Computed values

ZnTe [R3m] | PET-MAD-S 1.6+D3(BJ) (machine-learned potential) | Hill shear modulus: 24.08 GPa | Young's modulus (Voigt–Reuss–Hill average): 62.14 GPa | c11: 84.45 GPa | c12: 35.24 GPa | c13: 27.36 GPa | c33: 96.36 GPa [measured: ZnTe (F-43m): shear modulus 23 GPa (polycrystal, 298 K), Young's modulus 61.3 GPa (bulk sample, nanoindentation)]
trigonal Ag8Cu [P-3m1, no. 164] | SevenNet-l3i5 (machine-learned potential) | Hill shear modulus: 23.65 GPa | Young's modulus (Voigt–Reuss–Hill average): 65.58 GPa | c11: 134.8 GPa | c12: 81.36 GPa | c13: 74.12 GPa | c33: 139.3 GPa
hexagonal ordered Mg0.5Zn0.5Se [P-6m2, no. 187] | PET-MAD-S 1.6+D3(BJ) (machine-learned potential) | Hill shear modulus: 20.60 GPa | Young's modulus (Voigt–Reuss–Hill average): 55.35 GPa | c11: 91.45 GPa | c12: 66.30 GPa | c13: 36.29 GPa | c33: 79.12 GPa
rhombohedral NaLaCu2I6 [R-3, no. 148] | DFT-PBEsol | Hill shear modulus: 4.88 GPa | Young's modulus (Voigt–Reuss–Hill average): 13.29 GPa | Poisson's ratio νH in the Hill approximation: 0.362 | polycrystalline longitudinal sound velocity: 2.195 km s⁻¹ | speed of sound (shear waves, polycrystal): 1.022 km s⁻¹
rhombohedral Ag3CuSe2 [R32, no. 155] | SevenNet-l3i5 (machine-learned potential) | Hill shear modulus: 8.97 GPa | Young's modulus (Voigt–Reuss–Hill average): 25.00 GPa | c11: 47.68 GPa | c12: 33.88 GPa | c13: 23.75 GPa | c33: 108.1 GPa
cubic Rh7Tl [Fm-3m, no. 225] | PET-OMat-S (machine-learned potential) | Hill shear modulus: 103.1 GPa | Young's modulus (Voigt–Reuss–Hill average): 267.0 GPa | c11: 310.0 GPa | c12: 170.0 GPa | c44: 133.7 GPa | Poisson's ratio νH in the Hill approximation: 0.295
tetragonal ordered Sn0.5Ge0.5Se [P4/mmm, no. 123] | DFT-r2SCAN | Hill shear modulus: 37.63 GPa | Young's modulus (Voigt–Reuss–Hill average): 92.58 GPa | c11: 105.5 GPa | c12: 55.64 GPa | c13: 10.58 GPa | c33: 149.7 GPa
triclinic SbAsSe4 [P-1, no. 2] | PET-OMAD-S+D3(BJ) (machine-learned potential) | Hill shear modulus: 11.36 GPa | Young's modulus (Voigt–Reuss–Hill average): 30.75 GPa | Poisson's ratio νH in the Hill approximation: 0.354
orthorhombic S [C2221, no. 20] | DFT (LDA) | Hill shear modulus: 8.97 GPa | Young's modulus (Voigt–Reuss–Hill average): 23.25 GPa | Poisson's ratio νH in the Hill approximation: 0.297 | directionally averaged hole effective mass (harmonic mean): 1.221 m_e [measured: S (Fddd): Young's modulus 19.5 GPa; S (amorphous, glassy): Poisson's ratio 0.379 (273 K); S (orthorhombic, Fddd): shear modulus 5.3 GPa (single crystal, 298 K, isotropic average)]
orthorhombic Mg2MnPN4 [Fmm2, no. 42] | MACE-MPA-0 (machine-learned potential) | Hill shear modulus: 73.41 GPa | Young's modulus (Voigt–Reuss–Hill average): 190.5 GPa | maximum zone-centre vibrational frequency of the computational cell: 795.1 cm-1 | Poisson's ratio νH in the Hill approximation: 0.298 | polycrystalline longitudinal sound velocity: 8.574 km s⁻¹ | speed of sound (shear waves, polycrystal): 4.602 km s⁻¹
trigonal BaFeCoO6 [P312, no. 149], pressure: 1.5 GPa | DFT-PBEsol | Hill shear modulus: 40.89 GPa | Young's modulus (Voigt–Reuss–Hill average): 109.3 GPa | c11: 202.1 GPa | c12: 98.72 GPa | c13: 72.89 GPa | c33: 136.7 GPa
MnFeNi4 [Pmmm] | MACE-MPA-0 (machine-learned potential) | Hill shear modulus: 75.98 GPa | Young's modulus (Voigt–Reuss–Hill average): 196.8 GPa | Poisson's ratio νH in the Hill approximation: 0.295 | polycrystalline longitudinal sound velocity: 5.598 km s⁻¹ | speed of sound (shear waves, polycrystal): 3.018 km s⁻¹ | ΘD (elastic): 444.8 K
tetragonal Rh8Ni [I4/mmm, no. 139] | SevenNet-l3i5 (machine-learned potential) | Hill shear modulus: 100.7 GPa | Young's modulus (Voigt–Reuss–Hill average): 269.3 GPa | c11: 444.1 GPa | c12: 144.8 GPa | c13: 236.5 GPa | c33: 354.7 GPa
tetragonal ScBi2O4Cl [P4/mmm, no. 123] | SevenNet-l3i5 (machine-learned potential) | Hill shear modulus: 34.21 GPa | Young's modulus (Voigt–Reuss–Hill average): 89.10 GPa | c11: 171.2 GPa | c12: 100.1 GPa | c13: 33.78 GPa | c33: 80.53 GPa
K3ClBr2 [P-3m1] | MACE-MPA-0+D3(BJ) (machine-learned potential) | Hill shear modulus: 8.77 GPa | Young's modulus (Voigt–Reuss–Hill average): 22.43 GPa | c11: 28.07 GPa | c12: 9.82 GPa | c13: 12.99 GPa | c33: 23.97 GPa
C28H26Sn2 [P-1] | rVV10 | Hill shear modulus: 5.27 GPa | Young's modulus (Voigt–Reuss–Hill average): 13.76 GPa | Poisson's ratio νH in the Hill approximation: 0.305